Computed values

r2SCAN+rVV10//rev-vdW-DF2 run on reaction TaH3Cp2* + H* → TaH2Cp2* + H2* on Si-terminated TaSi2(10-12) (remark: the same calculation in rev-vdW-DF2 missed its lab check) finished: activation barrier with respect to the separately adsorbed reactants = 1.07 eV
optB88-vdW on rev-vdW-DF2 geometries run on pristine m-ZrO2(-111), ordered monolayer of the thiol C11H24S (R-SH → RS* + H*, R = undecyl, H* on a surface anion) (remark: not checked against measurements; a small difference, which magnifies errors; at one density or more, protons moved, so the layer isn't quite the equation's product) finished: reaction energy per additional molecule as coverage goes from 2.25 to 4.51 nm⁻² (negative if favourable) = -2.1 eV
optB88-vdW//rev-vdW-DF2 run on CH3C(O)CHCHCHCH(ads) → CH2C(O)CHCHCHCH(ads) + H(ads) on the Ir(211) surface (remark: the same calculation in rev-vdW-DF2 missed its lab check) finished: activation barrier relative to the adsorbed reactant = 0.55 eV
transition-state theory on rev-vdW-DF2//r2SCAN+rVV10 (no better than guessing on published processes) run on natively oxidised tungsten (modelled by amorphous WO3 with 4.1 OH per square nanometre) against amorphous SiO2 with 4.1 OH per square nanometre, initial uptake of bis(tert-butylimido)bis(dimethylamido)molybdenum with no inhibitor, 10 Pa precursor partial pressure (remark: this method missed its lab check on sticking probabilities; first steps on ideal surfaces, not a film's selectivity; one patch of a glass that a learned potential made; the slab has a lower form; this approach missed its lab check on selectivity; uptake on SiO2 may be too high; uptake on oxidised W may be too high) finished: log10(rate on oxidised W / rate on SiO2) at 150 °C = 0.0, log10(rate on oxidised W / rate on SiO2) at 250 °C = 0.0, log10(rate on oxidised W / rate on SiO2) at 350 °C = 0.0
HSE06-D3(BJ)//r2SCAN+rVV10 run on LaF3(0001), reaction La(OiPr)2* + F* → La vacancy + LaF(OiPr)2(g) at a top La atom (originally bonded to 9 F), 1.33 nm² cell (remark: not checked against measurements) finished: desorption energy (E_des) of the etch product = 6.49 eV
HSE06-D3(BJ)//r2SCAN+rVV10 run on (10-14) NiCl2, reaction Ni* + 2 Cl* + 2 HI(g) → Ni vacancy + NiI2(g) + 2 HCl(g) at a top Ni atom (originally bonded to 5 Cl), cell area 1.44 nm² (remark: r2SCAN+rVV10 missed its lab check on which materials etch) finished: net reaction energy per atom removed = 2.82 eV
r2SCAN run on hydrogen-occupied oxygen vacancy (one H) in amorphous InGaZnO4, one H–Ga bond (1.59 Å) and one H–Zn bond (1.84 Å), first O neighbour of H at 2.50 Å, defect in the 0 charge state (remark: a learned potential made the glass) finished: Bader atomic charge of H = -0.45 e
RPBE ΔSCF on r2SCAN+rVV10 geometries run on Ru(0001) with one fcc-bound H atom per top-layer Ru atom, N atom (bonded to 2 H and N) of intact adsorbed N2H4, coverage 0.99 × 10¹⁴ cm⁻² finished: N 1s BE (vs. E_F, one-point calibration to experiment) = 399.78 eV
HSE06-D3(BJ)//r2SCAN+rVV10 run on W native oxide, modeled as a-WO3 with 4.1 OH/nm², reaction Mo(NtBu)2(NMe2)2 → Mo(NtBu)2(NMe2)* + NMe2* (Mo(NtBu)2(NMe2)2 = bis(tert-butylimido)bis(dimethylamido)molybdenum), supercell area of 1.46 nm² (remark: r2SCAN+rVV10 missed its lab check on barriers; a lower path may exist; one patch of a glass that a learned potential made) finished: energy barrier with respect to the adsorbed state = 0.19 eV, transition-state energy relative to the separated reactants = -1.11 eV
optB88-vdW//r2SCAN+rVV10 run on clean Cu(111) surface, reaction Hf(OtBu)4 → C16H35HfO4* + H* (by C-H scission; Hf(OtBu)4 = tetrakis(tert-butoxo)hafnium) at a full inhibitor layer of butanethiol (bound by BuSH → C4H9S* + ½ H2; 6.1 per nm²), less one molecule per cell,, supercell area of 1.48 nm² (remark: not checked against measurements; a surface atom is drawn up, over an unknown barrier; an unconfirmed saddle) finished: transition-state energy relative to the separated reactants = 1.24 eV, energy barrier with respect to the adsorbed state = 2.47 eV, ΔE_TS = E_TS(with inhibitor) − E_TS(without inhibitor), best site on each surface = 1.09 eV
r2SCAN-D4//ωB97X-D3(BJ) run on CuCl⁺ + F + 2e⁻ channel in electron ionization of gaseous CuFCl (remark: not checked against measurements; an electronic state is unsure) finished: thermochemical threshold at 0 K = 13.64 eV
B2GP-PLYP-D3(BJ)//ωB97X-D3(BJ) run on gas-phase dissociative ionization e⁻ + GaBr3(NHMe2) → GaBr3⁺ + HNMe2 + 2 e⁻ (remark: not checked against measurements) finished: thermochemical threshold at 0 K = 11.96 eV
r2SCAN with spin–orbit coupling + Boltzmann transport with a constant relaxation time run on Y-Nb-Sn compound YNb6Sn6 in P6/mmm, geometry optimized at the r²SCAN level (remark: the same calculation in r2SCAN missed its lab check on Hall coefficients for a constant mean free path) finished: low-field ordinary Hall constant at 295 K for a field applied along the a direction (positive if hole-like) = -3.94 ×10⁻¹⁰ m³/C, weak-field ordinary Hall constant at 295 K for a c-axis field (positive if hole-like) = 6.39 ×10⁻¹⁰ m³/C, 295 K ordinary Hall coeff. (low field, avg. over directions, − for electrons, + for holes) = -0.496 ×10⁻¹⁰ m³/C
LAK on r2SCAN geometries run on amorphous Ga-Zn oxide (Ga:Zn = 5:1), O atom (bonded to 3 Ga; 3.68 Å from the defect) at interstitial H (charge -1; as a hydroxyl; nearest metals Ga at 2.4 Å, Ga at 2.6 Å, Ga at 2.6 Å, Ga at 2.8 Å and Zn at 2.8 Å) (remark: such values missed their lab check; a learned potential made the glass; it may ionize in a larger cell; metals trap two of the electrons, and in HSE06 such forms are almost never as stable as charge +1; includes a lasting rearrangement of the glass) finished: oxygen-17 quadrupolar coupling C_Q = 5.60 MHz
r2SCAN-D4//ωB97X-D3(BJ) run on gaseous N2F2, name: difluorodiazene (remark: not checked against measurements) finished: adiabatic electron affinity EA_ad (anion fragments into a weakly bound complex) = 3.57 eV, vertical detachment energy of the anion (weakly bound fragments) = 5.01 eV
r2SCAN+rVV10 run on clean Rh(111) surface, O atom (bonded to C and Si, and to Rh of the surface) of intact adsorbed SiMe3(OMe), coverage 1.01 × 10¹⁴ cm⁻² finished: O–C bond length = 1.43 Å, O–Si bond length = 1.70 Å, O(adsorbate)-Rh(surface) bond distance = 2.31 Å, height along the surface normal, measured from the adsorbate-free slab's topmost heavy atom = 2.4 Å